Calculations on an O vacancy with added H near the interface of SiO2 on 4H-SiC(11-20) (depth in a-SiO2 = 0.6 Å, relative to interface 1) with r²SCAN (remark: one site in one model; the passivant doesn't stay bonded at the defect; the same calculation in HSE06 missed its lab check) yield a defect level (+1/-1) above EV of 4H-SiC of 1.20 eV.